{"formula": "ZB GaAs", "xc": "GGA-PBE", "ρ_calc [g/cc]": 5.062, "average nearest-neighbor distance [Å]": 2.488, "mean Ga–neighbor distance (4 nearest neighbors) [Å]": 2.488, "measured": "density 5.32 g/cm³ (zincblende, 300 K)"}
{"formula": "AlMgScO4", "sg": "Imma", "xc": "DFT-LDA", "ρ_calc [g/cc]": 3.648, "average nearest-neighbor distance [Å]": 1.946, "unit-cell edge length a [Å]": 5.809, "b-axis length [Å]": 6.004, "cell length c [Å]": 8.364, "mean Mg–neighbor distance (4 nearest neighbors) [Å]": 1.976}
{"formula": "Be3ZnSTe2Se", "sg": "Cm", "xc": "GGA-PBE", "ρ_calc [g/cc]": 4.604, "average nearest-neighbor distance [Å]": 2.289, "unit-cell edge length a [Å]": 7.790, "b-axis length [Å]": 7.757, "cell length c [Å]": 5.475, "∠(a, c) of the conventional cell [°]": 90.16}
{"formula": "In2SbP", "sg": "P-4m2", "xc": "GGA-PBE", "ρ_calc [g/cc]": 5.082, "average nearest-neighbor distance [Å]": 2.684, "mean Sb–neighbor distance (4 nearest neighbors) [Å]": 2.822, "mean P–neighbor distance (4 nearest neighbors) [Å]": 2.638}